{"compound": "gaseous IrBr(CO)2⁺", "system": "doublet, cation of: bromodicarbonyliridium", "method": "ωB97X-D3(BJ)", "lowest net spin Nα − Nβ on one CO ligand (Hirshfeld partitioning)": 0.00, "maximum Hirshfeld spin on an individual carbonyl ligand": 0.04}